Compound  Case  Theory  Bader charge of O (one atom 2.2 Å from the defect's centre) [e]  Bader charge of O (mean over 2 atoms 2.5 Å from the defect's centre) [e]  Bader charge of O (one atom 2.6 Å from the defect's centre) [e]  Bader charge of Zr (one atom 2.9 Å from the defect's centre) [e]  Bader charge of Zr (one atom 3.0 Å from the defect's centre) [e]  Bader charge of O (one atom 3.0 Å from the defect's centre) [e]
monoclinic O2Zr  (F_O–Si_Zr) defect complex, charge state -1, at the O site coordinated by 4 Zr at 2.15–2.27 Å  r2SCAN meta-GGA  -1.46  -1.30  -1.47  2.68  2.67  -1.45